DFT results

- tetragonal Zr2TaGe2 (P4/mbm), (101)-oriented surface, 9.9 Å film: r2SCAN mean distance to the nearest neighbour 2.655 Å, distance between the film's outermost nuclei 9.205 Å, shortest distance between two atoms 2.535 Å
- La5CS4, (110) film, about 13 Å thick ({210} on the underlying cubic axes), with Ce for the outermost La: PBEsol mean distance to the nearest neighbour 2.702 Å, height between the outermost atoms 11.45 Å, distance from a replaced site to the nearest atom of the rest of the film 2.278 Å